Simulation summary

Li3LuI6 in C2; r²SCAN+rVV10; mean Bader basin volume (Li): 4.2 Å³; mean Bader basin volume (Lu): 15.1 Å³; mean Bader basin volume (I): 49.0 Å³